Computed values

compound  symmetry  system  functional  result
LaLi2NaP2(10-10) surface  P-3m1, #164  thickness t = 11.1 Å  HSE06  IP 4.28 eV
AgCa2  P-62m, #189  -  r²SCAN  volume per atom 30.7 Å3/atom
Al2MgO4  Cmcm, #63  P_Mg, 1-in-10 replacement  HSE06  computed maximum bandgap in the neighbourhood of the Fermi energy 2.800 eV; computed HOMO-LUMO energy gap ΔEHL 2.800 eV; net magnetic moment of the simulation cell (spin only) 1 Bohr magnetons; maximum local spin moment 0.267 Bohr magnetons
PbCd5S2Se4  Cm  neutral Cd vacancy (site 5 of 5), 36-atom cell  HSE06  computed maximum bandgap in the neighbourhood of the Fermi energy 0.890 eV; computed HOMO-LUMO energy gap ΔEHL 0.690 eV
Au5AgO4  C2/m, #12  -  MACE-MPA-0 (machine-learned potential)  transverse acoustic velocity vT in polycrystalline form 1.164 km/s; Debye characteristic temperature from elastic data 150.9 K
Ni7Cr  Fm-3m, #225  v_Cr^0, Ni-rich case, periodic cell with 32 atoms  PET-OMat-S (machine-learned potential)  defect formation enthalpy ΔHf 1.23 eV
Au2Cu2Sn  I4mm  Pt substituting for Au (10-fold site), 1 in 10  LDA  density of electronic states g(E) within roughly 0.4 eV on either side of the Fermi level 0.325 states/eV per atom
Ga2Ti6O  Fm-3m, #225  -  HSE06  computed band gap Eg 0.35 eV